DFT results

loss of a C atom from CH₂C* to the Al-terminated Al₃Ti(110) surface, leaving CH₂* + C* | r2SCAN+rVV10//rev-vdW-DF2 (remark: the same calculation in rev-vdW-DF2 missed its lab check; the saddle has no imaginary mode on a rigid slab) | activation energy from the adsorbed reactant: 1.51 eV
Σ77 (8-23)[11-2] symmetric tilt grain boundary in fcc Al | PBEsol + Landauer transport (remark: the same calculation in r2SCAN missed its lab check) | area-normalized resistance: 0.261 fΩ m² | average reflection probability R: 28.3 % | area-normalized Landauer conductance: 1.084 ×10¹⁵ S/m²
BuSH adsorbed on bare Cu2O(111), adsorbed without dissociation, 0.81/nm² | r2SCAN+rVV10 (remark: not checked against measurements) | electronic adsorption energy ΔE_ads, exothermic negative: -1.83 eV
transition state of the gas-phase reaction Si(CH3)3(N(CH3)2) + cyclo[NHSiH2NHSiH2] → Si(CH3)3(cyclo[NSiH2NHSiH2]) + HN(CH3)2, singlet path; second reactant: a molecular model of a silazane ring of two Si; surface modeled: silicon nitride | ωB97X-D3(BJ) | imaginary frequency magnitude: 172 1/cm | Hirshfeld charge of the first reactant fragment: 0.36 e
W at the Σ3 (112)[11̄0] symmetric tilt grain boundary of bcc Mo, Γ = 1/0.73 atoms/nm² | RPBE (remark: only its sign in r2SCAN was checked against measurements) | effect of solute on work of separation, per solute atom, Rice-Wang (positive = cohesion-enhancing, negative = embrittling), ground-state solute site on either fracture surface: 0.00 eV
first saddle point on the reaction path for Si–N bond breaking by water with H₃PO₄ assistance in the water-solvated SiCN model cluster Si(NH₂)₃-NHSi(CH₃)₃, 3 further explicit waters, etchant at 1 mol/L, associative path; at this point: Si-O forms | B3LYP-D4/C-PCM | Si-N bond distance (bond to the leaving group): 1.700 Å | imaginary frequency magnitude: 92 1/cm | silicon–oxygen separation along the forming bond: 2.283 Å | ∠(forming bond, bond to LG): 90 deg
gas-phase dissociation YCp⁻ → Y + Cp⁻ | ωB97M-V//ωB97X-D3(BJ) (remark: not checked against measurements; an atom's spin-orbit lowering may be too small) | dissociation energy (T = 0 K): 2.59 eV
near-interface Ga dangling bond backed by three N, Si₃N₄ on the polar faces of Al₀.₂₅Ga₀.₇₅N, 0.6 Å into the Al0.25Ga0.75N from interface 1, the metal face, (0001), of Al0.25Ga0.75N against Si3N4, total charge 0, reaction: among the atoms of Ga• + HF, a step that breaks Al-H and N-H and forms H-H | r2SCAN+rVV10 + transition-state theory with a kT/h prefactor (remark: one path at one site in one model; a more direct path may be much lower; a carrier stays in the bands, so the reacting atoms have another charge; not checked against measurements) | log10 of the forward rate constant (s⁻¹) from the ZPE-corrected barrier at 125 °C: 2.5 | log10 of the forward rate constant (s⁻¹) from the ZPE-corrected barrier at 400 °C: 7.0
hafnon (HfSiO₄), point defect Hᵢ, charge 0, spin 1/2, about C2 symmetry, nucleus: O with 1 Si at 1.64 Å and 2 Hf at 2.14 to 2.21 Å, 2.04 Å from the atom with the most spin, mean of 2 alike | r2SCAN on HSE06 geometries (remark: this charge is never the stable one) | spin density integrated over the atom's Voronoi cell: 0.061 electrons
a-InGaZnO (In:Ga:Zn = 1:3:6), Zn atom (bonded to 4 O; 3.54 Å from the defect) at an O vacancy holding one H (charge +1; as H on metal; the missing O was bonded to 1 In, 1 Ga and 1 Zn; nearest metals Ga at 2.0 Å, Zn at 2.3 Å, In at 2.7 Å, Zn at 3.3 Å and Zn at 3.5 Å) | r²SCAN (remark: such values missed their lab check; a learned potential made the glass; includes a lasting rearrangement of the glass) | QCC C_Q for Zn-67: 22.2 MHz | quadrupole asymmetry parameter η: 0.31
low-density amorphous InGaZnO₄ (5.24 g/cm³), O atom (bonded to 2 Ga and 1 Zn at 1.82 to 1.98 Å), quenched sample no. 3, free of defects | r²SCAN (remark: such values missed their lab check; a learned potential made the glass) | oxygen-17 quadrupolar coupling C_Q: 4.69 MHz | quadrupole asymmetry parameter η: 0.61
otherwise H-covered Si(110), reaction SiH3* + H* → SiH2* + H2(g) (elimination from an adsorbed fragment; the group's H leaves with the other site's H) at two bonded surface atoms (Ge-SiH3 and Ge-H), 1.25 nm² cell | transition-state theory on r2SCAN+rVV10 (remark: not checked against measurements; may be too high, as the path was followed without spin) | log10 k (k in s⁻¹) at 400 °C: -3.9 | log10 k (k in s⁻¹) at 600 °C: 0.0 | log10 k (k in s⁻¹) at 800 °C: 2.4 | log10 k (k in s⁻¹) at 1000 °C: 4.1
low-cristobalite SiO₂(101) (single-silanol coverage: 4.9 nm⁻²), band of the torsion of OH bonded to Si (one mode per cell) at the reacting site before the step O-HfCl3* + H2S → O-HfCl2(SH)* + HCl (earlier: HfCl4 binds at O-H and loses Cl as HCl), supercell cross-section 1.6 nm² | GGA-PBEsol (remark: not checked against measurements; rough, from few k-points) | IR band intensity per simulation cell (sum over both field directions parallel to the surface): 110 km/mol
interstitial Si inside the layer in free-standing monolayer 2H-WSe2 | r2SCAN+rVV10 (remark: the same atoms are lower as another defect; not checked against measurements) | formation energy when neutral (from diamond-structure Si): 3.82 eV
W vacancy next to an sulfur vacancy in free-standing monolayer 2H-WS₂ | r2SCAN+rVV10 (remark: not checked against measurements) | association energy for neutral pair from neutral constituents (positive if bound): 2.03 eV
alpha-Al₂O₃, point defect Se_O, spin state with total moment 0 μB for defect charge +6 and 1 μB for defect charge +5 | HSE (remark: it has rearranged away from the named sites; an unsure charge correction; such barriers missed their lab check, and real ones can be far lower) | classical hole-capture energy barrier from the crossing of the configuration-coordinate curves, initial charge +5: 0.42 eV | activation barrier for capture of a hole at charge +5, Marcus model: 0.41 eV
diamond cubic Si (Fd3̄m), nearest-neighbor S_Si–B_Si pair, charge 0, spin 1/2, about C3v symmetry, nucleus: Si with 1 B at 2.02 Å and 3 Si at 2.36 to 2.38 Å, 2.02 Å from the atom with the most spin, mean of 3 alike | HSE (remark: probably depends on the cell's size; the isotropic part lacks core polarization) | eigenvalue of A(²⁹Si) closest to zero: 16.3 MHz | intermediate-magnitude principal value of the ²⁹Si hyperfine tensor: 16.8 MHz | ²⁹Si HF tensor principal value A_ii (largest in magnitude): 17.5 MHz
amorphous In-Ga-Zn oxide (In:Ga:Zn = 1:3:2), Ga atom (with a share of the trapped electrons; neighbours O at 1.88, 1.89 and 1.90 Å; nearest metal Ga at 2.48 Å; 1.66 Å from the defect) at an O vacancy holding one H (charge -1; as H on metal; the missing O was bonded to 1 In and 2 Ga; nearest metals Ga at 1.5 Å, Ga at 1.7 Å, In at 2.7 Å, Zn at 3.1 Å and In at 3.5 Å) | r2SCAN ΔSCF (remark: not checked against measurements; a learned potential made the glass; metals trap two of the electrons, and in HSE06 such forms are almost never as stable as charge +1; without the cell's charged background, about 0.2 eV higher per unit of positive charge) | Ga 2p core-level shift (CLS) from the mean Ga binding energy in the pristine film: -0.30 eV
Si substituting for Co at the Σ9 (221)[1-10] symmetric tilt grain boundary in fluorite CoSi2, 1.27 nm² per antisite atom | RPBE (remark: not checked against measurements) | Rice-Wang Δ(2γ_int) per antisite atom, negative if embrittling, for the as-cleaved site of the antisite atom: -0.80 eV
metal-ferroelectric-metal stack of (001)-oriented P4mm PbZr₀.₅Ti₀.₅O₃ and Al(001) electrodes at zero bias, 17 cation planes thick, ending in (Zr,Ti)O2, ordered alloy, fcc Al strained to fit the film, abrupt single-domain model | TASK on r2SCAN+rVV10 geometries (remark: the same calculation in r2SCAN+rVV10 missed its lab check; carriers spilled into the film in r2SCAN+rVV10, so barriers and fields reflect a pinned band edge, not the interface; includes any change in the interface's bonding) | Φ_n(P away from electrode) − Φ_n(P toward electrode): -1.15 eV
amorphous gallium-zinc oxide (5:1 Ga:Zn), Zn atom (neighbours O at 2.02, 2.14, 2.19 and 2.29 Å; H at 1.64 Å; nearest metal Ga at 2.91 Å; 1.64 Å from the defect) at an O vacancy holding one H (charge -1; as H on metal; the missing O was bonded to 2 Ga and 1 Zn; nearest metals Ga at 1.2 Å, Ga at 1.8 Å, Zn at 2.5 Å, Ga at 3.3 Å and Ga at 3.3 Å) | r²SCAN (remark: not checked against measurements; a learned potential made the glass; metals trap two of the electrons, and in HSE06 such forms are almost never as stable as charge +1; without the cell's charged background, about 0.2 eV higher per unit of positive charge; with the core hole its sign may differ) | initial-state ΔBE(Zn 1s) vs. the Zn mean in the defect-free film: 0.42 eV | Zn 1s BE shift (initial state only, same atom, defective minus pristine): -0.14 eV
gas-phase dissociative electron attachment e⁻ + Zn(NEtMe) → Zn + NEtMe⁻ | PBE0-D3(BJ)//ωB97X-D3(BJ) (remark: not checked against measurements) | thermodynamic energy threshold E_thr at 0 K: -0.11 eV
gas-phase reaction Ru(tmm)(CO)2 + Si(OH)3(Si(OH)3) → Ru(Si(OH)3)2(tmm)(CO)2, second reactant: a molecular model of an oxygen vacancy, which is an Si-Si bond; surface modeled: silica; tmm: trimethylenemethane | ωB97M-V//ωB97X-D3(BJ) | Eckart tunneling coefficient of the highest-lying transition state at 100 °C: 1 | Eckart tunneling coefficient of the highest-lying transition state at 200 °C: 1 | Eckart tunneling coefficient of the highest-lying transition state at 300 °C: 1 | Eckart tunneling coefficient of the highest-lying transition state at 400 °C: 1
gas-phase reaction MgMe2 + NH3 → MgMe(NH2) + CH4 | ωB97M(2)//PBE0-D3(BJ) (remark: not checked against measurements) | ΔH(298 K) of reaction: -75.3 kJ/mol
rutile TiO₂, (100) film strained 25% of the way to the lattice of IrO2, space group P42/mnm, the ideal rutile cell's axes, single domain at 0 K and fixed strain | LDA (remark: the same calculation in r2SCAN+rVV10 missed its lab check; functionals disagree on whether it's polar; undoped rutile TiO2 comes out much too soft) | out-of-plane ε_r between E = −1 and +1 MV/cm: 219 | induced OOP polarization at a bias field of 1 MV/cm: 19.34 μC/cm² | volumetric energy storage density (ESD) at 1 MV/cm applied across the film thickness: 8.38 J/cm³
gaseous V(OMe)4, name: tetramethoxovanadium | ωB97X-D3(BJ) | net atomic charge of vanadium in the Hirshfeld scheme: 0.56 e | net Hirshfeld charge per methoxo group: -0.14 e | unpaired spin population on vanadium from Hirshfeld analysis: 0.93 | Hirshfeld spin population on each methoxy ligand: 0.02
adlayer of EtCp on Ni/Si-terminated NiSi(010) (axes b < a < c), cell cross-section 1.73 nm^2 | rev-vdW-DF2 (remark: not checked against measurements) | E_f per adsorbate at 4.6 nm⁻² (average, referenced to CH₄(g) and H₂(g)): 6.70 eV
F occupying the oxygen site in amorphous 2:2:1 In-Ga-Zn oxide, In–O bond distances of 2.05, 2.13 and 2.16 Å at this oxygen site before the defect is introduced | r²SCAN (remark: a learned potential made the glass; not checked against measurements; one site in one model) | charge-state transition level (+1/-1) under the CBM: -0.49 eV
reaction H2* → 2 H* on Al-terminated RuAl(100) precovered with 1.9 tmm per nm², 1.07 nm² cell, tmm: trimethylenemethane | optB88-vdW//rev-vdW-DF2 (remark: not checked against measurements) | reaction energy at infinite separation of the adsorbed species: -0.39 eV
SiCl₂ adsorbed on the Ir(111) surface | RPBE//rev-vdW-DF2 (remark: the same calculation in rev-vdW-DF2 missed its lab check) | adsorbate binding energy (negative = attractive): -2.64 eV | ΔE_form with HCl, SiH₄ and H₂ gases as the energy reference: -2.72 eV
Al₂Y (Fd3̄m) | TASK (remark: not checked against measurements) | G/A (ballistic) across (001): 0.400 ×10¹⁵ S/m² | G/A (ballistic) across (110): 0.407 ×10¹⁵ S/m² | G/A (ballistic) across (111): 0.405 ×10¹⁵ S/m² | ⟨G/A⟩ in the ballistic limit, averaged over all plane normals: 0.408 ×10¹⁵ S/m²
the reaction Ir(EtCp)* + H* → Ir* + EtCpH* on Al/Ir-terminated IrAl(110), EtCpH: 1-ethylcyclopentadiene | RPBE//rev-vdW-DF2 (remark: this method puts whole depositions too far uphill) | reaction energy at infinite separation of the adsorbed species: 1.37 eV